Calculated properties

| compound | symmetry | theory | remark | product ρλ of resistivity and mean free path (constant mean free path, along a) [×10⁻¹⁶ Ω m²] | product ρλ of resistivity and mean free path (constant mean free path, along c) [×10⁻¹⁶ Ω m²] | product ρλ of resistivity and mean free path (constant mean free path, averaged over directions) [×10⁻¹⁶ Ω m²] |
|---|---|---|---|---|---|---|
| Lu2Au2In | P4/mbm, No. 127 | LAK | not checked against measurements; the lattice has imaginary phonons at 295 K in one or more functionals | 27.6 | 8.89 | 16.2 |
| ZrPtGa | P-62m, No. 189 | RPBE | not checked against measurements; the lattice has imaginary phonons at 295 K in one or more functionals | 370 | 10.0 | 28.5 |
| C14 YOs2 | - | r2SCAN + SOC | not checked against measurements; the phonons aren't converged; the lattice has imaginary phonons at 295 K in one or more functionals | 16.7 | 8.98 | 13.0 |